Simulation summary

At the DD-r2SCAN level, a defect pair of substitutional Al and substitutional Zn in Si (lowest-energy configuration for each charge state) shows a min eig(P_ij), elastic dipole tensor, q = -1, E_F − E_VBM = 0 (positive for expansion) of -5.1 eV, an intermediate principal component of the defect elastic dipole in charge state -1, Fermi energy at the valence-band maximum, positive for a defect that expands the host of 9.3 eV and a highest principal component of the elastic dipole tensor, P_max (charge state -1, Fermi level at the valence band maximum, positive for expansion of the host) of 9.3 eV.
At the r2SCAN ΔSCF level, a defect pair of a C-for-O substitution and a Ti-for-Zr substitution in baddeleyite (ZrO2) (charge +2, on the O site with 3 Zr at 2.05 to 2.16 Å, atom: C with 2 O at 1.47 to 1.49 Å, 1 Ti at 1.98 Å and 2 Zr at 2.43 to 2.79 Å, part of the defect) (remark: such values missed their lab check) shows an initial-state C 1s binding-energy shift with respect to the C interstitial with charge +4 of -5.29 eV.
According to r2SCAN ΔSCF on r2SCAN+rVV10 geometries, a Si atom (in C3H9O4Si; bonded to H and 2 O, and to O of the surface) of the adsorbed product of the step O-SiHMe(OEt)* + O3 → O-SiH(OEt)(OOOMe)* (earlier: SiHMe(OEt)2 binds at O-H and loses OEt as EtOH) on SiO2(101) (α-cristobalite, single SiOH: 4.9 nm⁻²) (adsorbate coverage of 0.61 per nm²) (remark: not checked against measurements; the product may have lower forms) has a core-level Si 2p3/2 binding-energy shift (relative to Si bonded to H, 2 O and C in gaseous SiHMe(OEt)2) of 1.08 eV, an initial-state part of the Si 2p3/2 shift (relative to Si bonded to H, 2 O and C in gaseous SiHMe(OEt)2) of 1.61 eV and a final-state (screening) part of the Si 2p3/2 shift (relative to Si bonded to H, 2 O and C in gaseous SiHMe(OEt)2) of -0.53 eV.
At the HSE06 level, a defect pair of a N-for-O substitution and the O vacancy in α-Al2O3 (R-3c, #167) (overall spin moment 0 μB when the defect charge is +1, 1 μB when it is 0) (remark: from an extrapolated curve; such barriers missed their lab check, and real ones can be far lower) shows a classical barrier for electron capture at charge state +1 (configuration-coordinate diagram) of 1.15 eV.
According to r2SCAN+rVV10, Au_1 on Pd(100) (remark: this method missed its lab check on metal adatoms; the slab's magnetism may be an artefact) has an adsorption energy relative to the free atom (negative = bound) of -3.702 eV.
According to r²SCAN, diffusion of interstitial Mo in C1 Zr1 (Fm-3m, #225) has a Q_Bader(Mo), lowest-energy state of 0.98 e, a magnetic moment of the molybdenum atom in the minimum-energy configuration of 0 μ_B, a relaxation volume in the lowest-energy state of 27.0 Å^3, a shortest Mo–C interatomic distance in the most stable configuration of 1.98 Å and a shortest Mo–Zr interatomic distance in the most stable configuration of 2.49 Å.
According to LAK ΔSCF on r2SCAN geometries, a Ga atom (neighbours O at 1.80, 1.82, 1.85 and 1.93 Å; nearest metal In at 3.00 Å; 3.06 Å from the defect) at interstitial H (charge +1; as a hydroxyl; nearest metals In at 2.5 Å, Ga at 2.5 Å, Ga at 2.7 Å, Ga at 3.1 Å and Ga at 3.1 Å) in amorphous In-Ga-O with In:Ga = 1:1 (remark: not checked against measurements; a learned potential made the glass; includes a lasting rearrangement of the glass; without the cell's charged background, about 0.2 eV higher per unit of positive charge) has a ΔBE(Ga 2p) relative to the Ga mean in the defect-free film of 0.58 eV.
At the ωB97M-V/SMD//B3LYP-D4 level, the second intermediate in the aqueous cleavage of the Ge-Ge bond of GeH(GeH3)(OH)-GeH3 (a cluster model of germanium) by HF with H3O⁺ (3 further explicit waters, etchant at 1 mol/L, its parts already together, associative path; at this point: with the bond broken and a new group on the center) shows an IAO partial charge of the central Ge of 1.07 e, a leaving Ge atom charge (IAO) of -0.24 e and a WBI of the newly formed Ge–F bond of 0.56.
At the HSE06 level, aluminum vacancy near the Al2O3/Al0.25Ga0.75N(0001) interface (6.0-Å depth in Al0.25Ga0.75N relative to interface 1, (0001) (Ga-polar) Al0.25Ga0.75N face adjoining Al2O3, bonded to 4 N atoms) (remark: one site in one model; a broken-symmetry spin state; this method missed its lab check) shows an effective correlation energy U (negative for negative-U behavior), charge state 0 of 0.66 eV.
According to DD-PBE0 on HSE06 geometries, a defect pair of a Mg-for-Al substitution and a Sc-for-Al substitution in Al1 N1 (charge 0, spin 1/2, about Cs symmetry, nucleus: Mg with 4 N at 1.99 to 2.21 Å, part of the defect, 2.21 Å from the atom with the most spin) (remark: the isotropic part lacks core polarization) has a ²⁵Mg Fermi contact term a_iso of 9.27 MHz and a ²⁵Mg axial hyperfine parameter b (A∥ = a + 2b) of -1.77 MHz.
At the GGA-PBEsol level, Cu diffusion along the coincidence interface of Ru(0001) with Si-terminated 3C-SiC(111) (matched at 4:3 surface cells, rotated by 30°, SiC strained by 1.4% and 1.4%) (remark: the same calculation in r2SCAN missed its lab check; an idealized interface; metastable, as the host can rebuild around the defect) shows an energy difference between the Cu interstitial or interstitialcy and the most stable state of Cu there of 2.84 eV.
At the HSE06 level, substitutional Pt in diamond (C) (lowest-energy configuration for each charge state) (remark: the spin is unsure) shows a hydrostatic strain-induced shift in formation energy for charge state q = 0 at ΔV/V = -1.5% of 632 meV, a hydrostatic strain-induced shift in formation energy for charge state q = 0 at ΔV/V = +1.5% of -615 meV, an E_f(ε) − E_f(0) for charge state q = 0, biaxial strain ε = -2% in the (001) plane, most favorable orientation of 1260 meV, an E_f(ε) − E_f(0) for charge state q = 0, biaxial strain ε = +2% in the (001) plane, most favorable orientation of -1723 meV, a ΔE_form (-1% strain, uniaxial stress ∥ [110], q = 0, most stable orientation) of 259 meV and a ΔE_form (+1% strain, uniaxial stress ∥ [110], q = 0, most stable orientation) of -608 meV.
At the transition-state theory on RPBE//r2SCAN+rVV10 level, the etch step CH2F2(g) → CH2 (on 1 Si) + 2 F (each on 1 Si) (CH2F2 breaking its C-F bond) on bare 4H-SiC (11-20) slab (periodic surface cell, 1.07 nm² in area) (remark: not checked against measurements; a lower path may exist; a spin crossing wasn't calculated; its electronic state is in doubt) shows a log10 r (r in s⁻¹ per free site) from the gas phase at 1 Torr, 25 °C of -5.2, a log10 r (r in s⁻¹ per free site) from the gas phase at 1 Torr, 250 °C of -2.0 and a log10 r (r in s⁻¹ per free site) from the gas phase at 1 Torr, 600 °C of 0.0.
At the r²SCAN level, Co interstitial in a-Nb2O5 (charge state q = +1, lowest-energy site per supercell, averaged over supercells) (remark: a learned potential made the glass; an electronic state is unsure) shows a Bader charge on the Co atom of 1.14 e and a net spin moment of 2 μ_B.
According to HSE06, a Ru-for-Ga substitution in Ga1 P1 (lowest-energy configuration for each charge state) (remark: not checked against measurements) has a charge-state +1 relaxation volume, Fermi level pinned to the valence band edge of -3.5 Å^3, a relaxation volume (charge state +1, electron reservoir at the CBM) of -6.8 Å^3, a sensitivity of the defect formation energy to biaxial tensile strain in the (001) plane, charge state +1, electron chemical potential at the VBM of 22 meV/% and a slope of defect formation energy vs. tensile strain, uniaxial stress along [110], charge +1, Fermi level at the valence band edge of 11 meV/%.
At the r2SCAN ΔSCF on HSE06 geometries level, an As atom (bonded to 3 Ga at 2.43 to 2.44 Å and 1 Al at 2.44 Å; 2.8 Å from the defect's centre; 5.0 Å into the Al0.25Ga0.75As from the interface) at interstitial H (charge -1; 4.8 Å into the Al0.25Ga0.75As from the interface) in a stack of pseudomorphic Al0.25Ga0.75As on GaAs(001) (remark: atoms' shifts narrowly missed their lab check; one small model of the interface; the alloy is an ordered stand-in; includes this model's interface dipole) shows a ΔBE(As 3d) vs. the interior average of defect-free GaAs of -0.48 eV.
At the r2SCAN on HSE06 geometries level, N on O's site next to Si on Ge's site in rutile GeO2 (P42/mnm) (charge 0, spin 1/2, about C2v symmetry) shows a sum of Ge atomic spin populations of -0.02 electrons, a sum of N atomic spin populations of 0.87 electrons, a sum of O atomic spin populations of 0.15 electrons and a sum of Si atomic spin populations of -0.01 electrons.
According to r²SCAN, an In atom (neighbours O at 2.13, 2.20, 2.23, 2.23, 2.28 and 2.39 Å; nearest metal Zn at 2.87 Å; 2.4 Å from the defect) at an O vacancy (charge +2; the missing O was bonded to 4 In; nearest metals In at 1.8 Å, In at 2.4 Å, In at 2.9 Å, In at 3.0 Å and Zn at 3.2 Å) in amorphous In-Zn-O with In:Zn = 5:1 (remark: not checked against measurements; a learned potential made the glass; without the cell's charged background, about 0.2 eV higher per unit of positive charge; with the core hole its sign may differ) has an initial-state ΔBE(In 1s) vs. the In mean in the defect-free film of 0.40 eV and an initial-state indium 1s core-electron binding energy minus that of the same atom without the defect of 0.39 eV.
According to GGA-PBEsol, Co substituting for Ni at the Σ9 (221)[1-10] symmetric tilt grain boundary in CsCl-type NiAl (one solute atom per 0.74 nm²) (remark: not checked against measurements) has an energy of the solute at its most stable segregation site minus that on a substitutional site in bulk NiAl of 0.07 eV.
According to r2SCAN on r2SCAN+rVV10 geometries, a surface O atom (bonded to 2 Ta, and to Al of the adsorbate; 2.5 Å below the adsorbate-free surface's top heavy atom) beside the adsorbed product of the step O-H* + O-AlEt2* → (O)2AlEt* + C2H6 (earlier: AlEt3 monomer binds at O-H and loses Et as C2H6) on amorphous Ta2O5 surface with OH at an areal density of 4.7 nm⁻² (adsorbate coverage of 0.79 per nm²) (remark: one small patch, and a learned potential made the glass; the surface is metastable, as it has a lower form; the product may have lower forms) has a ground-state Bader charge of O of -1.31 e and a q_Bader(O) with the core hole (hole charge included) of -0.79 e.
At the HISS level, substitutional C on an O site with added H near the amorphous Al2O3/amorphous InGaZnO4 interface (0.1 Å deep in a-InGaZnO4, measured from interface 2) (remark: one site in one model; a metastable level in HSE06; the glass itself may hold the carrier; the passivant doesn't stay bonded at the defect; includes a wider rearrangement of the stack; an unsure charge correction; the same calculation in HSE06 missed its lab check) shows a thermodynamic transition level ε(+7/+5) relative to the valence band maximum of amorphous InGaZnO4 of 3.32 eV.
At the harmonic transition-state theory on rev-vdW-DF2 level, SiH4(ads) → SiH3(ads) + H(ads) on acetylacetonate-covered Mo(110) (2.3 ligands/nm²) (1.75 nm² cell, acac: acetylacetonate) (remark: this method missed its lab check on clean surfaces' barriers; the layer has a lower arrangement that the search missed; no saddle, as the path falls straight to the products) shows a log10 of the reverse rate constant in s⁻¹ at 300 °C, per site at unit coverages of 9.8 and a log₁₀ of the reaction probability per gas-surface collision at 300 °C, without blocking by the layer of 0.0.
According to PBEsol on r2SCAN+rVV10 geometries, a shorted capacitor of polar (Pca21) Hf0.5Zr0.5O2 (001) between Mo(110) electrodes (8 cation planes thick, ordered alloy, bcc Mo strained to fit the film, abrupt single-domain model, polarization counted from cubic fluorite, with Nb in place of the metal of the electrode's first plane at its top interface, polarized away from the top interface) (remark: not checked against measurements) has an electric field in the film perpendicular to the interfaces (positive in the polarisation direction) of 3.0 MV/cm.
At the PBEsol on rescaled r2SCAN geometries level, a free-standing 0.44 nm diameter [10-10] nanowire of Pd2Al3 (P-3m1) (7 atoms per repeat, as Al4Pd3, 300 K, current along the wire) (remark: not checked against measurements; partly reconstructed from the ideal cut; run without spin, though it may be magnetic) shows a ballistic electrical conductance for a chemical potential shift of -0.2 eV of 1.00 G₀, a ballistic electrical conductance for a chemical potential shift of -0.1 eV of 1.04 G₀, a ballistic electrical conductance for a chemical potential shift of +0.1 eV of 1.96 G₀ and a ballistic electrical conductance for a chemical potential shift of +0.2 eV of 1.43 G₀.
At the GGA-PBEsol level, rutile TiO2 with 1 Ti replaced by Sr and 2 by Ta in a supercell of 16 formula units (minimum-energy configuration among those examined, no residual stress, sp. gr. P1, rutile parent-cell axes (a ≤ b)) (remark: not checked against measurements; the rutile cell can't hold a distortion that may lower it) shows a lattice parameter a of 4.657 Å, a unit-cell dimension b of 4.661 Å, a unit cell parameter c of 3.017 Å, a V/f.u. of 32.74 Å^3 and a max. cell-angle deviation from 90° of 0.8 °.
According to r2SCAN+rVV10, SF6 on unpassivated, bare Ni(111) (molecular adsorbate, areal density 1.20 nm⁻²) (remark: this method missed its lab check; at best metastable, as a reacted form is lower in r2SCAN+rVV10) has an adsorption energy, negative when adsorption is favourable of -0.29 eV.
According to r²SCAN, polar Pca2₁ HfO2 with cation-site fractions of 3.12% Si and 3.12% Ti (zero stress, single Hf30SiTiO64 SQS cell, homogeneous polarization switching with polar and spacer layers interchanged) (remark: not checked against measurements) has an energy barrier to polarisation reversal, ΔE_b of 28.4 meV per formula unit, an end-point energy difference of the switching path (final minus initial) at fixed dopant arrangement of 1.3 meV per formula unit and a spontaneous polarization P_s (half the switched charge along c) of 44.8 μC/cm².
At the r2SCAN+rVV10 level, a single Co adatom on the Cu(100) surface alloy with 25 at.% Ge in the outermost layer (remark: not checked against measurements; the adatom is metastable, as it's lower once it enters or rearranges the surface; the added element's arrangement is assumed) shows a minimum activation energy for surface diffusion by hopping of 0.696 eV and an adatom–substrate atom exchange barrier of 0.363 eV.
At the LAK on r2SCAN geometries level, an O atom (bonded to 1 In and 3 Zn; to 4 Zn without the defect; 2.52 Å from the defect) at interstitial H (charge -1; as H on metal; nearest metals Zn at 1.7 Å, Zn at 1.7 Å, Zn at 1.9 Å, Zn at 3.1 Å and Zn at 3.2 Å) in amorphous In-Zn-O with In:Zn = 1:5 (remark: such values missed their lab check; a learned potential made the glass; usually not the lowest form at this charge; the sign means little, as η is near 1) shows a ¹⁷O QCC (C_Q) of -3.42 MHz.
According to r2SCAN ΔSCF on r2SCAN+rVV10 geometries, a C atom (in CO; bonded to O, and to O of the surface) of reacted dicobalt hexacarbonyl tert-butylacetylene (split into C10H10Co2O4 (on Ir), CO (on Ir and O) and CO2 (with O from the slab, with no bond to the surface)) on (111) surface of iridium with 25% of its fcc hollows occupied by oxygen in a 2×2 superstructure (adsorbate coverage of 0.98 per nm²) (remark: not checked against measurements; other products may be lower) has a core-level C 1s binding-energy shift (relative to C bonded to O and Co in gaseous CCTBA, a mean over 6 such atoms, after adding the adsorbate-free surface's work function) of 1.50 eV, an initial-state part of the C 1s shift (relative to C bonded to O and Co in gaseous CCTBA, a mean over 6 such atoms, after adding the adsorbate-free surface's work function) of 1.51 eV and a final-state (screening) part of the C 1s shift (relative to C bonded to O and Co in gaseous CCTBA, a mean over 6 such atoms, after adding the adsorbate-free surface's work function) of -0.01 eV.
At the HSE06 ΔSCF level, an O atom (bonded to 2 Al at 1.70 to 1.81 Å with an angle of 156°; 4.7 Å from the defect's centre; 3.7 Å into the amorphous Al2O3 from the other interface) at an O vacancy (charge 0; 5.2 Å into the amorphous Al2O3 from the interface) in a stack of bilayer of a-Al2O3 on top of a-InGa3Zn2O8 (remark: atoms' shifts narrowly missed their lab check; one small model of the interface) shows an O 1s CLS vs. the same atom with the defect absent of -0.02 eV.
According to r2SCAN+rVV10, HfO2 (polar orthorhombic Pca2₁) doped with Gd on 6.25% of the cation sublattice and charge-balanced by vacancies on 1.56% of O sites ((001) layer under equibiaxial strain of +1%, one Hf30Gd2O63 special quasi-random cell, domain-wall-free polarization reversal through the tetragonal phase) (remark: not checked against measurements; the tetragonal structure is no minimum here, so the path may pass by others) has an energy barrier to polarisation reversal, ΔE_b of 73.4 meV per formula unit, an end-point energy difference of the switching path (final minus initial) at fixed dopant arrangement of 22.5 meV per formula unit and a spontaneous polarization P_s (half the switched charge along c) of 45.9 μC/cm².